monoclinic HfO₂, Mg–Ta complex (MgHf–TaHf), charge 0, spin 1/2, about C1 symmetry, nucleus: O with 2 Hf at 1.99 to 2.06 Å and 1 Mg at 2.01 Å, 2.77 Å from the atom with the most spin by r2SCAN on HSE06 geometries (remark: this charge is never the stable one; in a test radical the isotropic part was over 25% off the all-electron value) -> ¹⁷O isotropic hyperfine coupling constant -8.30 MHz, anisotropic part b of the ¹⁷O hyperfine interaction (A∥ = a_iso + 2b) -7.00 MHz